Calculated properties

With r²SCAN-D4/SMD//B3LYP-D4 with no outer waters and a literature proton hydration energy, we obtain for the reaction [Ru(C10H12N2O8)(H2O)]⁻(aq) ⇌ [Ru(C10H12N2O8)(OH)]²⁻(aq) + H⁺(aq) (ligand, in any protonation state: ethylenediaminetetraacetate) (remark: the same calculation in ωB97M-V/SMD missed its lab check; the method's mean absolute error on like measurements is 4.0 log units) a pKa (25 °C) of 10.8.
Calculations on the acid dissociation [Au(C2HO4)(H2O)] ⇌ [Au(C2O4)(H2O)]⁻ + H⁺ in water (ligand, in any protonation state: oxalate) with ωB97M-V/SMD//B3LYP-D4 with 12 explicit outer waters plus a DLPNO-CCSD(T) correction found without them (remark: the same calculation in ωB97M-V/SMD missed its lab check; the method's mean absolute error on like measurements is 1.9 log units) yield a pKa (25 °C) of 1.4.
With ωB97M-V/C-PCM//B3LYP-D4 with no outer waters and a literature proton hydration energy, we obtain for the aqueous equilibrium [WOCl(OH)2(H2O)2] ⇌ [WOCl(OH)3(H2O)]⁻ + H⁺ (remark: the same calculation in ωB97M-V/SMD missed its lab check) a pKa (25 °C) of 0.3.
With PBE0-D3(BJ)/SMD//B3LYP-D4 with 12 explicit outer waters, we obtain for [Au(C6H5N3)(H2O)3]3+ = [Au(C6H5N3)(OH)(H2O)2]2+ + H+ (aqueous) (ligand, in any protonation state: benzotriazole) (remark: the same calculation in ωB97M-V/SMD missed its lab check; the method's mean absolute error on like measurements is 2.2 log units) a pKa (25 °C) of -4.4.
With r²SCAN-D4/SMD//B3LYP-D4 with no outer waters and a literature proton hydration energy, we obtain for the ionization equilibrium [LaF2(H2O)6]⁺ ⇌ H⁺ + [LaF2(OH)(H2O)5] in aqueous media (remark: the same calculation in ωB97M-V/SMD missed its lab check; the method's mean absolute error on like measurements is 4.0 log units) a pKa (25 °C) of 15.9.
Calculations on the aqueous equilibrium [Co(C10H12N2O8)(H2O)]²⁻ ⇌ [Co(C10H12N2O8)(OH)]³⁻ + H⁺ (ligand, in any protonation state: ethylenediaminetetraacetate) with r²SCAN-D4/SMD//B3LYP-D4 with 12 explicit outer waters (remark: the same calculation in ωB97M-V/SMD missed its lab check; the method's mean absolute error on like measurements is 2.6 log units) yield a pKa (25 °C) of 12.8.
Calculations on the ionization equilibrium [Sr(C2H4NO2)(H2O)7]⁺ ⇌ H⁺ + [Sr(C2H4NO2)(OH)(H2O)6] in aqueous media (ligand, in any protonation state: glycinate) with PBE0-D3(BJ)/SMD//B3LYP-D4 with 12 explicit outer waters (remark: the same calculation in ωB97M-V/SMD missed its lab check; the method's mean absolute error on like measurements is 2.2 log units) yield a pKa (25 °C) of 6.5.
With ωB97M-V/SMD//B3LYP-D4 with no outer waters and a literature proton hydration energy, we obtain for the aqueous equilibrium [Pb(C6H5N3)(H2O)4]²⁺ + H2O ⇌ [Pb(C6H4N3)(H2O)5]⁺ + H⁺ (ligand, in any protonation state: benzotriazole) (remark: this method missed its lab check; the method's mean absolute error on like measurements is 4.1 log units) a pKa (25 °C) of 4.5 and a standard reaction free energy ΔG° at 25 °C of 25.4 kJ/mol.